Computed values

When GaAlB2P4 (No. 6) (-1.6% biaxial strain in the (100) plane) is calculated with PBE0, the calculated energy band gap is 1.67 eV.
We ran HSE06+D3 on SiSSe (No. 12) (at 4 GPa) and found that its calculated energy band gap is 2.72 eV.
We ran OFR2 on hexagonal Sb2Te (-0.75% biaxial strain in the (10-10) plane) and found that its calculated energy band gap is 0.00 eV.
When CoPd5 (Cmmm) is calculated with v2-sregTM, the calculated energy band gap is 0.00 eV.